First-principles data

Formula	Symmetry	Case	Functional	Remark	Fermi contact hyperfine constant of ⁷⁵As [MHz]	b(⁷⁵As) (anisotropic hf term, A∥ = a + 2b) [MHz]
zinc-blende GaAs	F-43m	As on Ga's site next to B on Ga's site, charge +1, spin 1/2, about Cs symmetry, nucleus: As with 1 B at 2.14 Å and 3 Ga at 2.49 Å, 3.43 Å from the atom with the most spin	PBEsol on HSE06 geometries	the isotropic part lacks core polarization; in a test radical the isotropic part was over 25% off the all-electron value	84.4	4.83